Simulation summary

## Fe3CoN4 (P-43m), +1.5% biaxial strain in the (001) plane, other dimensions held
PET-OMat-S (machine-learned potential) results
strain energy: 6.928 meV/atom
average in-plane stress (σ_xx + σ_yy)/2 (tensile > 0): 7.578 GPa

## barium strontium oxide BaSr3O8 (Fmmm, orthorhombic), -3% uniaxial strain along [001], other dimensions held
vdW-DF results
strain energy: 10.32 meV/atom
uniaxial stress (tension positive): -6.527 GPa

## strontium calcium fluoride SrCaF4 (P4/mmm, tetragonal), -2% biaxial strain in the (001) plane
PET-OMAD-S (machine-learned potential) results
strain energy: 5.789 meV/atom
average in-plane stress (σ_xx + σ_yy)/2 (tensile > 0): -3.272 GPa

## Ba2UP2O10 (C2/m, monoclinic), +0.75% biaxial strain in the (100) plane
r2SCAN results
strain energy: 0.466 meV/atom
average in-plane stress (σ_xx + σ_yy)/2 (tensile > 0): 0.649 GPa

## lead tin sulfide Pb3SnS4 (C2/c, monoclinic), -0.5% uniaxial strain along [001]
PET-OMat-S (machine-learned potential) results
strain energy: 0.102 meV/atom
uniaxial stress (tension positive): -0.247 GPa

## A15 V3Pd, +3.38% shear strain between [001] and [110]
PET-OMAD-S (machine-learned potential) results
strain energy: 3.481 meV/atom
tangential stress: 2.471 GPa

## intermetallic Au4Ga3Bi3 (P3m1, trigonal), +1% biaxial strain in the (0001) plane, other dimensions held
MACE-MPA-0 (machine-learned potential) results
strain energy: 1.847 meV/atom
average in-plane stress (σ_xx + σ_yy)/2 (tensile > 0): 1.197 GPa

## PbHfSiO5 (C2/c), +1.5% biaxial strain in the (100) plane, other dimensions held
MACE-MPA-0 (machine-learned potential) results
strain energy: 6.198 meV/atom
average in-plane stress (σ_xx + σ_yy)/2 (tensile > 0): 4.519 GPa

## tetradymite-type Sb2SeTe2, +1.8% shear strain between [1-100] and [0001]
PET-MAD-S 1.6+D3(BJ) (machine-learned potential) results
strain energy: 0.483 meV/atom
tangential stress: 0.276 GPa

## intermetallic Ti5MoCo4 (P4/mmm, tetragonal), +2.25% biaxial strain in the (001) plane, other dimensions held
EAM (force field) results
strain energy: 12.53 meV/atom
average in-plane stress (σ_xx + σ_yy)/2 (tensile > 0): 5.809 GPa

## In5AlP5Sb (Pmm2), +2% uniaxial strain along [100], other dimensions held
GFN1-xTB (tight binding) results
strain energy: 3.320 meV/atom
uniaxial stress (tension positive): 1.999 GPa

## intermetallic NiPdAuZn3 (I4/mmm, tetragonal), -1.5% biaxial strain in the (110) plane
PET-OMAD-S (machine-learned potential) results
strain energy: 3.516 meV/atom
average in-plane stress (σ_xx + σ_yy)/2 (tensile > 0): -2.616 GPa

## wurtzite cadmium selenide, +4.5% shear strain between [0001] and [11-20]
PBEsol results
strain energy: 2.285 meV/atom
tangential stress: 0.579 GPa

## strontium palladium bromide SrPdBr6 (R-3, rhombohedral), +2% uniaxial strain along [1-100], other dimensions held
LDA results
strain energy: 1.843 meV/atom
uniaxial stress (tension positive): 1.020 GPa

## cobalt monoboride (CoB) (I4_1/amd, tetragonal), +1% biaxial strain in the (001) plane, other dimensions held
MACE-MPA-0 (machine-learned potential) results
strain energy: 2.840 meV/atom
average in-plane stress (σ_xx + σ_yy)/2 (tensile > 0): 5.687 GPa

## Si2C3 (C2/m, monoclinic), +2% uniaxial strain along [100]
Tersoff (force field) results
remark: doubtful: it relaxed to a cell whose proportions differ from the given one's by over 8%
strain energy: 6.958 meV/atom
uniaxial stress (tension positive): 9.607 GPa

## platinum(II) sulfide (PtS) (P4_2/m, tetragonal), -2% biaxial strain in the (100) plane
PET-OMAD-S (machine-learned potential) results
strain energy: 9.183 meV/atom
average in-plane stress (σ_xx + σ_yy)/2 (tensile > 0): -4.455 GPa

## platinum palladium silicide PtPdSi (Amm2, orthorhombic), +3% uniaxial strain along [100], other dimensions held
PET-OMat-S (machine-learned potential) results
strain energy: 8.096 meV/atom
uniaxial stress (tension positive): 5.791 GPa

## FeCo3Au3 (Cm), -1.5% uniaxial strain along [100]
EAM (force field) results
strain energy: 0.315 meV/atom
uniaxial stress (tension positive): -0.450 GPa

## plutonium platinum silicide PuPt2Si2 (P4/nmm, tetragonal), +1.5% biaxial strain in the (001) plane
PET-OMat-S (machine-learned potential) results
remark: not the ground state
strain energy: 3.329 meV/atom
average in-plane stress (σ_xx + σ_yy)/2 (tensile > 0): 1.896 GPa

## LaHfSbO6 (P312, trigonal), +1% biaxial strain in the (11-20) plane
BLYP results
strain energy: 1.633 meV/atom
average in-plane stress (σ_xx + σ_yy)/2 (tensile > 0): 1.661 GPa

## intermetallic Co2Al3 (P-3m1, trigonal), +2% biaxial strain in the (11-20) plane
MACE-MPA-0 (machine-learned potential) results
strain energy: 8.728 meV/atom
average in-plane stress (σ_xx + σ_yy)/2 (tensile > 0): 4.891 GPa

## MgPb3S3Se (R3m, rhombohedral), +1.5% biaxial strain in the (0001) plane
BLYP results
strain energy: 3.043 meV/atom
average in-plane stress (σ_xx + σ_yy)/2 (tensile > 0): 1.163 GPa

## tin lead selenide SnPb4Se5 (R-3m, rhombohedral), -1.2% uniaxial strain along [1-100]
GFN1-xTB (tight binding) results
strain energy: 0.684 meV/atom
uniaxial stress (tension positive): -0.676 GPa

## CaPdBN (P4/nmm), +3% biaxial strain in the (110) plane, other dimensions held
r2SCAN results
remark: doubtful
strain energy: 22.36 meV/atom

## nickel aluminum silicide Ni12AlSi3 (P4/mmm, tetragonal), +4.5% uniaxial strain along [001]
PET-OMat-S (machine-learned potential) results
strain energy: 13.15 meV/atom
uniaxial stress (tension positive): 8.887 GPa

## BaIrSiO6 (P312, trigonal), +2.25% shear strain between [0001] and [11-20]
PET-OMat-S (machine-learned potential) results
strain energy: 0.675 meV/atom
tangential stress: 0.679 GPa

## N-niobium pentoxide (C2/m, monoclinic), -3.6% biaxial strain in the (001) plane, other dimensions held
PET-MAD-S 1.6 (machine-learned potential) results
strain energy: 41.45 meV/atom
average in-plane stress (σ_xx + σ_yy)/2 (tensile > 0): -13.55 GPa

## strontium scandium tantalum oxide Sr2ScTaO6 (P4/mmm, tetragonal), +0.5% uniaxial strain along [001]
r2SCAN results
strain energy: 0.215 meV/atom
uniaxial stress (tension positive): 1.378 GPa

## palladium lead phosphide Pd7PbP2 (I4/mmm, tetragonal), +2.4% biaxial strain in the (001) plane
PET-OMat-S (machine-learned potential) results
strain energy: 11.76 meV/atom
average in-plane stress (σ_xx + σ_yy)/2 (tensile > 0): 4.663 GPa

## indium gallium telluride In5Ga3Te8 (Pm, monoclinic), +1.5% biaxial strain in the (001) plane
LDA results
remark: doubtful
strain energy: 3.665 meV/atom

## Ga7As6Sb (R3m, rhombohedral), +3% biaxial strain in the (0001) plane, other dimensions held
BEEF-vdW results
strain energy: 17.08 meV/atom
average in-plane stress (σ_xx + σ_yy)/2 (tensile > 0): 3.509 GPa